When TaMnCoAl [F-43m, cubic] is calculated with WC, the lowest optical phonon at the zone centre (negative if imaginary) is 198.1 cm⁻¹.

When GeSi2N4 [R3m, rhombohedral] is calculated with r2SCAN, the computed smallest direct gap is 3.212 eV.

We ran PET-OMat-S (machine-learned potential) on ordered Sn0.25Si0.25Ge0.5 [P31m, trigonal] (-1.5% biaxial strain in the (0001) plane) and found that its volume is 25.3 Å³/atom.

When ordered In0.8Al0.2P [I-4, tetragonal] is calculated with SevenNet-0 (machine-learned potential), the energy of formation is -0.30 eV/atom.

We ran WC on PtSi [P213, cubic] and found that its density of states within about 0.2 eV of the Fermi level is 0.217 states/eV per atom.

When InAl3O6 [R-3] is calculated with PBEsol, the volume is 10.1 Å³/atom.

When CoPt2Cu [Pmmm, orthorhombic] is calculated with PBEsol, the net moment is 0.67 μB/atom.

We ran PBE+U on SrMn2B2O6 [I-42m, tetragonal] and found that its largest spin moment on one atom is 4.590 μB.

We ran SevenNet-0+D3(BJ) (machine-learned potential) on HfZrTi2Se8 [Cmm2, orthorhombic] and found that its volume is 24.1 Å³/atom.

We ran PET-OMAD-S (machine-learned potential) on Ga3AlPAs3 [Pm] and found that its energy of formation is -0.36 eV/atom.

We ran PET-OMat-S (machine-learned potential) on WS3 [P6/mmm, hexagonal] (remark: doubtful: it includes the strain energy of another functional's geometry) and found that its energy relative to the P4/nmm structure is 24.55 meV/atom.

We ran LDA on K2CaC2O6 [R-3m] (+1.5% biaxial strain in the (0001) plane) and found that its hole mass (harmonic mean over directions) is 2.101 m_e, its energy relative to the unstrained cell is 2.148 meV/atom and its mean in-plane stress, positive in tension is 2.072 GPa.